DFT results

## SiSSe (No. 24)
r2SCAN results
G_VRH: 19.71 GPa
modulus of elasticity (Hill average): 47.68 GPa
polycrystalline Poisson's ratio ν (Hill average): 0.209
speed of sound (longitudinal, polycrystalline): 4.121 km s⁻¹
transverse wave speed cT in a polycrystalline solid: 2.498 km s⁻¹

## Ta₃NbAs₄P₄ (No. 1)
PBEsol results
G_VRH: 105.8 GPa
modulus of elasticity (Hill average): 258.9 GPa
largest normal-mode wavenumber at the simulation cell's Brillouin-zone center: 375.7 cm⁻¹
formation energy referenced to the C2/m phases of NbAsP and TaAsP: -0.439 meV/atom
polycrystalline Poisson's ratio ν (Hill average): 0.223
speed of sound (longitudinal, polycrystalline): 5.817 km s⁻¹

## K₂N₃I (No. 127)
SevenNet-l3i5 (machine-learned potential) results
G_VRH: 7.73 GPa
modulus of elasticity (Hill average): 20.12 GPa
C11: 30.92 GPa
C12: 16.95 GPa
C13: 7.45 GPa
C33: 28.78 GPa

## CsH₂P (No. 8)
PET-MAD-S 1.6+D3(BJ) (machine-learned potential) results
G_VRH: 15.54 GPa
modulus of elasticity (Hill average): 33.12 GPa
polycrystalline Poisson's ratio ν (Hill average): 0.066
speed of sound (longitudinal, polycrystalline): 3.247 km s⁻¹
transverse wave speed cT in a polycrystalline solid: 2.214 km s⁻¹
Debye temperature from elastic constants: 257.5 K

## RhZn2Ga (P4/mmm)
PET-MAD-S 1.6 (machine-learned potential) results
G_VRH: 42.41 GPa
modulus of elasticity (Hill average): 114.6 GPa
C11: 159.8 GPa
C12: 125.4 GPa
C13: 107.5 GPa
C33: 160.6 GPa

## HfPdCu (No. 129)
PET-OMat-S (machine-learned potential) results
G_VRH: 52.75 GPa
modulus of elasticity (Hill average): 140.8 GPa
C11: 179.3 GPa
C12: 139.3 GPa
C13: 94.64 GPa
C33: 260.0 GPa

## Ba₂CaSb₂ (No. 164)
PBEsol results
G_VRH: 9.77 GPa
modulus of elasticity (Hill average): 26.35 GPa
C11: 43.25 GPa
C12: 28.17 GPa
C13: 17.15 GPa

## TiVInC (P-3m1)
PET-OMAD-S (machine-learned potential) results
G_VRH: 88.67 GPa
modulus of elasticity (Hill average): 218.5 GPa
C11: 256.8 GPa
C12: 71.70 GPa
C13: 81.38 GPa
C33: 240.4 GPa

## Cu2CdSiS3Se (Cm)
MACE-MPA-0 (machine-learned potential) results
G_VRH: 24.29 GPa
modulus of elasticity (Hill average): 64.79 GPa
polycrystalline Poisson's ratio ν (Hill average): 0.334
speed of sound (longitudinal, polycrystalline): 4.663 km s⁻¹
transverse wave speed cT in a polycrystalline solid: 2.328 km s⁻¹
Debye temperature from elastic constants: 284.1 K

## PtCo₂Al (No. 119)
MACE-MPA-0 (machine-learned potential) results
G_VRH: 70.75 GPa
modulus of elasticity (Hill average): 189.6 GPa
C11: 255.7 GPa
C12: 154.6 GPa
C13: 177.6 GPa
C33: 251.1 GPa

## Y₃Au₂Ge (No. 123)
PET-MAD-S 1.6 (machine-learned potential) results
G_VRH: 20.00 GPa
modulus of elasticity (Hill average): 55.14 GPa
C11: 91.09 GPa
C12: 72.64 GPa
C13: 60.30 GPa
C33: 113.7 GPa

## BaNb2O6 (Pbam)
PBEsol results
G_VRH: 59.69 GPa
modulus of elasticity (Hill average): 154.7 GPa
polycrystalline Poisson's ratio ν (Hill average): 0.296
speed of sound (longitudinal, polycrystalline): 6.034 km s⁻¹
transverse wave speed cT in a polycrystalline solid: 3.248 km s⁻¹
Debye temperature from elastic constants: 451.5 K